At the DFT-PBEsol level, Al2PSb in P-4m2 shows a theoretical Eg of 0.5 eV. According to DFT-PBEsol, Ru3Pd in Pm-3m, No. 221 has an electronic density of states near the Fermi level (within about 0.4 eV) of 1.181 states/eV per atom, a modulus of rigidity (Hill average) of 178.1 GPa, a Hill Young's modulus EH of 448.5 GPa, a frequency of the highest optical mode at Γ in the computed cell of 217.5 1/cm, an enthalpy of mixing ΔH_mix with respect to pure Fm-3m palladium and Fm-3m ruthenium of 139.3 meV per atom and a ν (Hill average) of 0.259. According to DFT-PBEsol, fluorite-type CuAl2 has a λep of 0.253 and an electron mean free path λ (300 K) of 24.71 nm. In the lab, BaS (Fm-3m) shows a formation enthalpy of -465 kJ/mol (293 K). At the PBE+D3(BJ) level, rocksalt BaS in Fm-3m, No. 225 shows a heat of formation of -2.2 eV per atom.